Formula  Space group  System  Functional  Remark  Surface energy [J/m^2]
osmium disilicide  Cmce, orthorhombic  (101) facet  r²SCAN  -  1.7
VSb3O7  P-1  (-111) surface  r²SCAN+rVV10  -  0.4
LuYO4  Cm, monoclinic  (010) facet  r²SCAN  -  1.5
Mo2W2V  C2/m, monoclinic  (010) facet  r²SCAN  -  3.2
Al3InP4  P-43m, cubic  (331) facet  r²SCAN  may be polar  1.2
NbCl4  C2/m  (111) surface  r²SCAN+rVV10  -  0.2
chalcopyrite copper gallium telluride  -  (111) facet  r²SCAN  may be polar  0.5
TaNdCa2O6  Pc, monoclinic  (11-3) facet  r²SCAN  -  1.3
Cu3Zr4  I4/mmm, tetragonal  (100) facet  r²SCAN  -  1.9
BeGeAsP  Cc, monoclinic  (100) facet  r²SCAN+rVV10  may be polar  1.4
Co9Lu2Ca  R-3m, rhombohedral  (0001) facet  r²SCAN  -  1.9
Ta6Ga5  P63/mmc  (10-12) surface  r²SCAN  -  2.3
bromine pentafluoride  Cmc21, orthorhombic  (100) facet  r²SCAN+rVV10  -  0.1
YGd3O6  R-3, rhombohedral  (11-23) facet  r²SCAN  -  1.3
AlCd2AgSe4  I-42m, tetragonal  (101) facet  r²SCAN+rVV10  -  0.5
GaZnAsS  R3m, rhombohedral  (11-23) facet  r²SCAN+rVV10  may be polar  0.9
Sc2AlSi  Amm2  (111) surface  r²SCAN  -  1.3
Zn2TeS  Cm, monoclinic  (010) facet  r²SCAN  -  0.3
ZnNb4Si  P4/mcc, tetragonal  (221) facet  r²SCAN  -  2.5
orthorhombic bismuth tantalate  -  (010) facet  r²SCAN  may be polar  1.6
Ca2TaMoO6  P21/c  (010) surface  r²SCAN+U  -  1.6
Mg3Nb6O11  P-3m1  (0001) surface  r²SCAN  -  1.6
NbTa2B2  P4/mbm, tetragonal  (221) facet  r²SCAN  -  3.4
In2CuAsTe2  I-4m2, tetragonal  (001) facet  r²SCAN+rVV10  may be polar  1.0